Computed values

r²SCAN+rVV10 predicts that the (100) surface of CaPt3B (Pm-3m) has a γ_surf of 1.14 J/m².

r2SCAN meta-GGA predicts that the (001) face of Sc₂Au (Pnma) has a γ_surf of 1.51 J/m².

r2SCAN meta-GGA gives MgPt₂Si (P6₃/mmc) a volumetric mass density of 11.57 g/cm³, a cohesive energy Ec of 5.23 eV per atom and a DOS at the Fermi level of 0.32 per eV per atom.

vdW-DF-cx predicts that Li₂PdCl₆ (P-31m) has a volumetric mass density of 3.12 g/cm³ and a signed distance to the hull of all other phases (positive above) of 112 meV per atom.

RPBE gives the (001) face of Ca₂SmNi₂ (C2/m) a ΔE_ads of undissociated N₂ at the RPBE level of -0.59 eV.

r2SCAN meta-GGA predicts that LiGdCu₂P₂ (P-3m1) has a formation energy of -0.90 eV per atom.

DD-r²SCANH with spin-orbit coupling predicts that As₂O₃ (Cc) has a computed Eg of 6.01 eV. As measured, As2O3 (phase not stated) has a band gap of 4.0 eV.

r2SCAN meta-GGA gives NiAs-type VP (no spin) a formation energy of -0.89 eV per atom. Experiment gives VP (P63/mmc) a formation enthalpy of -255.2 kJ/mol, or -1.322 eV/atom (298 K, relative to red phosphorus).

PBEsol gives MoSe2: monolayer MoSe2 with 3 O and 1 H added, and 1 Se removed, structure e34bfa an energy change from the start of -3.96 eV.

r²SCAN+rVV10 gives Ba2SiSe4 (P21/m) a formation energy of -1.72 eV per atom.

r2SCAN meta-GGA gives the (011) face of Dy₃Ag₄Ge₄ (Immm) a WF of 3.81 eV.

the learned potential PET-MAD, at its own relaxed structure and not DFT's predicts that AcInGe (Cmcm) has a volume after relaxation with a machine learning potential of 30.65 Å³ per atom, a MLIP formation energy (MLIP-relaxed structures) of -0.539 eV per atom and a MLIP energy above competing phases (MLIP-relaxed structures) of 87 meV per atom.